Simulation summary

As measured, ZnTiO3 (R-3) has a band gap of 3.06 eV. HSE gives LiNbO3-type ZnTiO3 a calculated minimum direct band gap of 4.62 eV.
r²SCAN predicts that LaYAg (space group No. 62) has a net magnetic moment μ of 0.00 Bohr magnetons per atom.
Experimentally, Bi2Te2Se (R-3m) has a formation enthalpy of -112 kJ/mol, or -0.232 eV/atom. r2SCAN+rVV10 predicts that tetradymite-type Bi2Te2Se (space group No. 166) has an E_form of -0.34 eV atom⁻¹.
r2SCAN, from the optical spectrum gives Sr2In (space group No. 139) a plasma frequency ωp of the free electrons of 4.03 eV.
r²SCAN gives ScGaO3 (space group C2/m) (temperature: 300) a largest principal value of the r2SCAN BTE lattice thermal conductivity tensor at 300 K of 32.29 W/m·K, a κ_lat along the lowest-conductivity axis (T = 300 K, BTE, r²SCAN) of 15.67 W/m·K, an anisotropy factor κ_lat(max)/κ_lat(min) at T = 300 K from the BTE with the r2SCAN meta-GGA of 2.06, an average LTC at 300 K excluding isotope scattering, from r2SCAN Boltzmann transport calculations of 22.18 W/m·K, a mean relative phonon linewidth at 300 K (BTE, r2SCAN) of 1.0 % and a mean free path above which phonons carry half of the heat at 300 K (Boltzmann transport, r²SCAN) of 66.3 nm.
r²SCAN gives YPt2 (space group No. 227) a net magnetic moment μ of 0.00 Bohr magnetons per atom.
r²SCAN predicts that Mg3NiPt2Sn3 (space group No. 189) has an α_sol (flat surface) of 35 %, a plasmonic figure of merit −ε′/ε″ at 633 nm of 0.39, a reflectance at 633 nm of 60 %, a T_vis (daylight, 10 nm thick film) of 25 %, a difference in reflectivity between polarization directions at a wavelength of 633 nm of 20 points and an imaginary part of the interband dielectric function averaged over 800–2500 nm of 41.0.
r²SCAN gives Zr3S2 (space group No. 155) an E_form of -1.23 eV atom⁻¹.